First-principles data

Crystal	Space group	Case	Theory	Remark	Result
CuInAl	Ima2, orthorhombic	-	r²SCAN	-	lattice parameter a 5.043 Å; lattice constant b 6.406 Å; unit-cell parameter c 6.314 Å
palladium(II) selenide (PdSe)	-	(11-20)-cut slab, around 11 Å in thickness	r²SCAN	-	WF 5.29 eV
WRu₄Al₃	I4/mmm, tetragonal	neutral Al-site vacancy (site 2 of 2), 32-atom supercell	r²SCAN	-	average outward movement of the atoms coordinating the defect site -0.036 Å; maximum host-atom displacement 0.112 Å
ScPdAuAg(100)	I-4m2, tetragonal	8.0 Å thick	r²SCAN	-	calculated E_gap 0.00 eV
chalcopyrite copper indium diselenide	I-42d, tetragonal	Mg at the In position, 1 of 8 replaced	r²SCAN	-	lattice parameter a 5.775 Å; unit-cell parameter c 11.70 Å; mean dopant–neighbour distance over the 4 closest atoms 2.570 Å; per-atom volume change ΔV/V0 -0.785 %
SrRuGe₃(100)	I4mm, tetragonal	11.1 Å thick	r²SCAN	-	WF 3.81 eV
SrZn(001)	Pnma, orthorhombic	9.3 Å thick	PBEsol	-	WF 2.75 eV
Ti₂CuAl₄	R3m, rhombohedral	-	PBEsol	-	heat of formation -0.11 eV per atom
NiTi₂O₅(001)	Cmcm, orthorhombic	14.8 Å thick	HSE06	-	E_surf 1.26 J m-2
SrScAgSSe2	Cmcm	-	PET-OMat-S (machine-learned potential)	-	G_VRH 26.63 GPa; aggregate Young's modulus Y (VRH) 68.10 GPa; isotropic Poisson ratio (VRH) 0.279; polycrystalline longitudinal sound velocity 4.122 km s⁻¹; transverse elastic wave velocity in the polycrystal 2.284 km s⁻¹; Debye temperature from elastic constants 265.1 K
Zn₂GaNO₂	Cmc2₁, orthorhombic	-	HSE06	-	heat of formation -1.20 eV per atom
InGa₆N₇	R3, rhombohedral	C at the N position (site 1 of 3), 1 of 14 replaced	PBEsol	doubtful: the moment doesn't fit the electron count, so bands are partly filled on this k-mesh	net spin magnetic moment per cell 0.776 Bohr magnetons; maximum spin magnetic moment on a single atom 0.136 Bohr magnetons
copper germanium telluride (Cu₂GeTe₃)	Cmc2₁, orthorhombic	-	MACE-MPA-0 (machine-learned potential)	-	bulk modulus B 43 GPa
TlNiGaF6	P312	-	PET-OMat-S (machine-learned potential)	without LO-TO splitting	top zone-centre optical mode 481 cm^-1
KCrC4H4O10	C2/m	neutral Cr interstitial, 40-atom cell	GW (G0W0 from r2SCAN)	-	calculated widest gap in the density of states around EF 3.335 eV; calculated energy gap between occupied and unoccupied states 3.335 eV
Ag₂AsSe₃(010)	Imm2, orthorhombic	18.0 Å thick	rVV10	doubtful: it includes the strain energy of another functional's geometry	E_surf 0.40 J m-2
trinickel aluminide (Ni₃Al)	Pmmn, orthorhombic	-	LDA	-	density of states within about 0.2 eV of the Fermi energy 1.224 states/eV per atom
Zr₂PdAl(110)	P4/mmm, tetragonal	4.2 Å thick	HSE12s	-	calculated E_gap 0.00 eV
FeTi₂Si₂(010)	C2/m, monoclinic	3.7 Å thick	r2SCAN+rVV10	-	density of states within about 0.2 eV of the Fermi energy 0.828 states/eV per atom
CuSn₂	-	(001)-cut slab, approximately 12 Å thick, with In on the outermost Sn sites	PBEsol	-	WF 4.26 eV
YPd2Al	P63/mmc	-	rMS-RPBEl	-	density of states within about 0.4 eV of the Fermi energy 0.544 states/eV per atom
Ba2Rh3IrSn4	P-4m2	-	GAM	-	density of states within about 0.4 eV of the Fermi energy 0.638 states/eV per atom
ordered In₀.₇₅Al₀.₂₅Sb(11-20)	P3m1, trigonal	6.8 Å thick	HSE06	-	conduction band minimum below the vacuum level 4.15 eV
Mg₅Pd₄Sn	P4/mmm, tetragonal	-	PBEsol	-	volume 17.1 Å³ per atom